One Ar atom in low-k organosilicate glass (SiCOH) with a 1:1 CH3:Si ratio (Si22C22O33H66 supercell) (single-cell bottleneck, center-to-nearest-atom distance 1.87 Å in the pristine glass, closest approach 2.63 Å between Ar and H) was studied in rev-vdW-DF2 on r2SCAN+rVV10 geometries (remark: not checked against measurements; the glass is a bond-switching model), where its overall permeation barrier along the optimal minimum-energy path (MEP) through the glass, referenced to the isolated gas species equals 0.22 eV and its diffusion activation energy E_D (maximum along the most favourable pathway through the glass, measured from the most stable site) equals 0.38 eV.
Within RPBE on rescaled rev-vdW-DF2 geometries, Si in place of one Ni atom in the top plane of the Ni-terminated δ-Ni2Si(100) surface (axes b < a < c) (remark: the same calculation in rev-vdW-DF2 missed its lab check on pure metals) is found to have a solute segregation energy (zero at the corresponding site 4.4 Å deep, negative where this site is more stable) of -1.41 eV.
Within r2SCAN, Al at the Σ5 (001) twist grain boundary in bcc Mo (most stable site, one solute atom per 0.99 nm²) is found to have a r_min(Al–Mo) measured from the solute of 2.56 angstrom and a Voronoi volume of the Al solute of 15.7 Å^3.
Within r2SCAN, an In atom (bonded to 5 O; to 6 O without the defect; 2.23 Å from the defect) at an O vacancy (charge +2; the missing O was bonded to 2 In and 1 Zn; nearest metals In at 2.2 Å, Ga at 2.4 Å, Zn at 2.7 Å, Ga at 3.0 Å and In at 3.0 Å) in InGaZnO4 with an amorphous structure (remark: such values missed their lab check, which had only other elements; a learned potential made the glass) is found to have a ¹¹⁵In NQCC (C_Q) of -206 MHz and a η_Q of 0.24.
gaseous SbCl2(SH) (name: dichloro(sulfanyl)antimony) was studied in r2SCAN-D4//ωB97X-D3(BJ) (remark: not checked against measurements), where its vertical IP equals 9.81 eV, its adiabatic ionization potential equals 9.41 eV, its vertical EA equals 0.49 eV, its adiabatic electron affinity (AEA) equals 1.96 eV and its anion VDE equals 3.11 eV.
Within TASK, a Si dangling bond with three Si back-bonds in the near-interface region of Si(001) covered by Al2O3 (d = 0.6 Å into Si, interface 2: lower Si(001)/Al2O3) (remark: one site in one model; the same calculation in HSE06 failed its lab check) is found to have a Hubbard U of the defect level, U_eff, with q = 0 as the middle charge state of 0.79 eV.
Within rev-vdW-DF2, the Si-terminated ZrSi2(021) slab with one W atom substituted for Si in its uppermost atomic plane (axes c < a < b) (remark: this method missed its lab check on pure metals) is found to have an E_sub (W replacing Si, solid W and Si as references) of 3.45 eV and a solute segregation energy (zero at the corresponding site 5.6 Å deep, negative where this site is more stable) of 0.90 eV.
a vacancy–adatom pair (V_Mo with an adjacent H adatom) in isolated single-layer 2H-MoSe2 was studied in dielectric-dependent range-separated hybrid r2SCAN (remark: such values missed their lab check), where its ε(-2/-1) − E_v equals 2.26 eV, its E_c − ε(-2/-1) equals 0.17 eV and its defect level ε(-1/-2) with respect to the vacuum level equals -3.72 eV.
An O_i-Se_Si pair in diamond cubic elemental silicon in Fd-3m (charge +2, Cs symmetry, local vibrational mode: the 2nd highest of 2, mostly of atoms other than the defect's O) was studied in PBEsol at r2SCAN's lattice, where its harmonic wavenumber for a supercell of 64 lattice sites with single-k-point sampling equals 625 cm⁻¹.
dissociative electron attachment to gas-phase Al(SH)3 forming SH⁻ and Al(SH)2 was studied in r2SCAN-D4//ωB97X-D3(BJ) (remark: not checked against measurements), where its E_th (thermochemical, 0 K) equals 1.61 eV.
Within rev-vdW-DF2, Si2 on Al-terminated γ-TiAl(110) is found to have a shortest Si-Al distance (adsorbate Si, surface Al) of 2.47 angstrom, a shortest Si-Ti distance (adsorbate Si, surface Ti) of 2.71 angstrom and a Si–Si bond length in the adsorbate of 2.39 angstrom.
H2 adsorbed on β-Si3N4(0001) with 6.0 OH and 6.0 NH per nm², carrying the product of O-H* + MoOF4 → O-MoOF3* + HF (1.50 nm² cell) was studied in transition-state theory on optB88-vdW//r2SCAN+rVV10 (remark: not checked against measurements; the precursor's own reaction is doubtful; the slab has a lower form), where its log10 of the rate coefficient for molecular desorption in s⁻¹ at 450 °C equals 13.1.
Within PBE0-D3(BJ)/SMD//B3LYP-D4, the aqueous cleavage of the Si-Si bond of SiHF-Si on an edge of a ten-atom cage cut from silicon and capped with H, as on a (100) face (a cluster model of silicon) by HF (3 further explicit waters, etchant at 1 mol/L, associative path) (remark: this method missed its lab check) is found to have a Gibbs free energy of the reactant complex relative to the separated reactants at 25 °C of 26.3 kJ/mol, a relative Gibbs energy of intermediate 1 (adduct, 25 °C, separated reactants = 0) of 34.1 kJ/mol, a ΔG(separated reactants → TS2) for Si–Si bond cleavage at 25 °C of 76.7 kJ/mol, a free energy of intermediate 2, with the bond cleaved and a new group on the centre, relative to the isolated reactants at 25 °C of 65.4 kJ/mol and a free energy of the product complex with respect to the isolated reactants at 25 °C of -30.9 kJ/mol.
gaseous SiF4(NMe3) (name: tetrafluoro(trimethylamine)silicon) was studied in ωB97M-V without VV10//ωB97X-D3(BJ) (remark: not checked against measurements), where its orientationally averaged static electronic polarizability equals 10.4 Å^3.
Within r2SCAN + defect scattering theory, a V_Ni center in nickel disilicide in Fm-3m (remark: not checked against measurements; the real crystal may never be dilute in its defects) is found to have a residual resistivity per atomic percent in the dilute limit of 17.7 μΩ cm per at.%.
Within r2SCAN, an O vacancy with added 2 H near the interface of amorphous Al2O3 on amorphous SiO2 (1.2 Å into the amorphous Al2O3 from interface 1) (remark: one site in one model; a nearby site is lower; a lower state of another sort isn't counted; includes a wider rearrangement of the stack; a lower structure may be missing; not checked against measurements) is found to have a passivation energy with respect to molecular H2 for E_F at midgap of amorphous Al2O3 (exothermic < 0) of -0.15 eV.